First-principles data

Compound, Space group, Theory, Remark, Maximum zone-center phonon frequency (no LO-TO splitting) [cm⁻¹]
CB4Cl6O, R3m, HSE06+D3(BJ), without LO-TO splitting, 2255
Sn2S3Te, Pm, r²SCAN+D3(BJ), without LO-TO splitting, 314